DFT results

compound & space group & case & theory & remark & principal ²⁰⁹Bi hyperfine value (smallest in size) [MHz] & principal ²⁰⁹Bi hyperfine value (middle in size) [MHz] & principal ²⁰⁹Bi hyperfine value (largest in size) [MHz] \\
\hline
rutile SnO$_{2}$ & P4$_{2}$/mnm, tetragonal & Bi-on-Sn substitution (Bi$_{Sn}$), charge 0, spin 1/2, about D2h symmetry, nucleus: Bi with 6 O at 2.16 to 2.18 Å, part of the defect and with the most spin & HSE06 & the isotropic part lacks core polarization & 30011 & 30029 & 30039 \\